Computed values

When a C atom (bonded to H and 2 C, and to Si of the surface; one of 2 alike) of intact adsorbed phenol on bare Si(100) slab with p(2×2) dimer buckling (0.85 nm⁻² coverage) is calculated with r²SCAN on r²SCAN+rVV10 geometries, the Bader charge of C (ground state) is -0.57 e, the Bader charge of C (with the core hole, counting its charge) is -1.33 e, the adsorbate's gain of Bader electrons with the core hole (which overstates the charge transfer) is 0.39 and the range of the initial-state C 1s shifts over the like atoms (highest less lowest) is 0.09 eV.
We ran HSE06 on r²SCAN geometries on an O atom (bonded to 3 Ga; 2.79 Å from the defect) at an O vacancy holding one H (charge +1; as H on metal; the missing O was bonded to 3 Ga; nearest metals Ga at 1.9 Å, Ga at 2.0 Å, Ga at 2.1 Å, Ga at 3.0 Å and Ga at 3.5 Å) in amorphous ternary oxide containing gallium and zinc in a mole ratio of 5 to 1 (remark: such values missed their lab check; a learned potential made the glass) and found that its quadrupole coupling C_Q of ¹⁷O is 5.65 MHz.
We ran RPBE//rev-vdW-DF2 on the reaction Ru(acac)2(CO)2* → Ru(acac)2(CO)* + CO* on Ru(0001) precovered with 4.4 C2H5 per nm² (1.59 nm² cell, acac: acetylacetonate) (remark: the layer rearranges into a higher form than its reference, and a lower one may exist; the search may have missed a lower arrangement of the layer) and found that its energy of the transition state less that on the clean surface, both relative to the gas is 3.26 eV.
When Zn on Al's site near the interface of amorphous Al2O3 on amorphous InGaZnO4 (0.9 Å into the amorphous Al2O3 from interface 1, at a site bonded to 4 O) is calculated with HSE (remark: one site in one model; a metastable level; the glass itself may hold the carrier; includes a wider rearrangement of the stack; not converged with the cell's size; this method missed its lab check; includes rebonding), the vertical level above valence band of amorphous InGaZnO4 (charge 0 to -1) is 3.00 eV, the relaxation energy after the vertical transition (charge 0 to -1) is 2.04 eV and the mass-weighted displacement ΔQ between the charge states (0/-1) is 11.4 amu^½ Å.
When the exit-channel complex of the gas-phase Al(C2H5)2(CH3) + Zn(C2H5)2 → Al(C2H5)3 + Zn(C2H5)(CH3) ligand exchange (singlet state) is calculated with ωB97X-D3(BJ), the entropy at 298 K and 1 bar relative to the separated reactants is -206.1 J/(mol K), the C-Zn distance (additional bond between the two reactants) is 2.20 Å, the C-Zn Mayer bond order (additional bond between the two reactants) is 0.46 and the total Hirshfeld charge on the first reactant's atoms is -0.03 e.
We ran r²SCAN-D4//ωB97X-D3(BJ) on the abstraction reaction Ga(C2H5)3 + CF3 → Ga(C2H4)(C2H5)2 + CHF3 in the gas phase and found that its reaction enthalpy at 298 K is -66.5 kJ/mol.
We ran HSE06 (relaxed in HSE06) on H at an interstitial site in amorphous In-Sn-Zn oxide (In:Sn:Zn = 3:1:2 at. ratio) (site mean, E_F set to the CBM, μ = ½E(H2)) (remark: a learned potential made the glass; not checked against measurements; some of its traps are shallow in r2SCAN, and may ionise in a larger cell) and found that its formation energy (charge -1) is 0.70 eV.
We ran r²SCAN+rVV10 on one scandium atom on free-standing monolayer 1H-MoSe2 with oxygen in place of one selenium of the upper face (relaxed adsorption configuration, approached from below) (remark: this method missed its lab check) and found that its height above the sheet's mid-plane is -3.08 Å.
When an individual Sn atom on the (110) surface of Cu is calculated with r²SCAN+rVV10 (remark: this method missed its lab check on metal adatoms), the adsorption energy from the free atom (negative if bound) is -4.417 eV.
When one S atom on free-standing graphene with a trivacancy (permeation TS) is calculated with HSE06-D3(BJ) on r²SCAN+rVV10 geometries (remark: bonds of the sheet break open; the top is a crossing of two spin states, not a saddle), the net spin moment is 2 μB.
When aluminum-site platinum in wurtzite AlN (#186) (q = +1, 2 unpaired spins) is calculated with r²SCAN + T-matrix (remark: not checked against measurements; the defect's scattering is probably a little low; a charged defect's resonance can depend on the cell's size; leaves out scattering by the defect's spin or reorientation), the lowest resonant phonon-scattering frequency (sharp or broad, from the scattering phase shifts) is 2.3 THz.
When gaseous Mo(Me-amd)2 (name: bis(N,N'-dimethylacetamidinato)molybdenum) is calculated with G0W0@ωB97X-D3(BJ)//ωB97X-D3(BJ) (remark: not checked against measurements), the binding energy of occupied level 19 (counted from the highest, with levels of like energy grouped) is 14.4 eV, the binding energy of occupied level 20 (counted from the highest, with levels of like energy grouped) is 15.3 eV, the binding energy of occupied level 21 (counted from the highest, with levels of like energy grouped) is 15.7 eV, the binding energy of occupied level 22 (counted from the highest, with levels of like energy grouped) is 15.9 eV, the binding energy of occupied level 23 (counted from the highest, with levels of like energy grouped) is 16.9 eV and the binding energy of occupied level 24 (counted from the highest, with levels of like energy grouped) is 20.8 eV.